Calculated properties

* copper(I) aluminate (Pna2_1): PBEsol energy of formation -1.9 eV per atom
* InNbO4 (Pnc2), -2.4% biaxial strain in the (001) plane: r2SCAN+D3(BJ) lowest optical phonon at the zone centre (negative if imaginary) 131.1 cm⁻¹, mean electronic relative permittivity 4.761, long-wavelength refractive index (mean over directions) 2.182
* Zr2CoSi2 (C2/m), -3% uniaxial strain along [100], other dimensions held: PBEsol (remark: without LO-TO splitting) top optical phonon 444 cm⁻¹
* SrGe3Si (I4mm): r2SCAN resistivity from phonons at 300 K (in the basal plane) 13.97 μΩ cm, resistivity from phonons at 300 K (along c) 175.7 μΩ cm, electron-phonon coupling constant λ 0.884, electrons' mean free path at 300 K 5.873 nm
* YMo5 (P4/mmm): PBEsol resistivity at 300 K 14 μΩ cm
* Cr2PdNi3P3 (Amm2): r2SCAN density of states within about 0.4 eV of the Fermi level 0.471 states/eV per atom, spin polarisation near the Fermi level -13.89 %, highest zone-centre vibration of the computed cell 375.2 cm⁻¹, largest spin moment on one atom 2.841 μB, energy of mixing from PdNiP and CrNiP in the P-62m structure -3.649 meV/atom
* ZrCo5 (F-43m): HSE06 largest spin moment on one atom 1.956 μB
* body-centered cubic potassium metal, +1% (001) biaxial strain: r2SCAN+rVV10 density of states within about 0.2 eV of the Fermi level 0.702 states/eV per atom, mean Fermi velocity 8.910 10⁵ m/s, energy relative to the unstrained cell 0.172 meV/atom, mean in-plane stress, positive in tension 0.037 GPa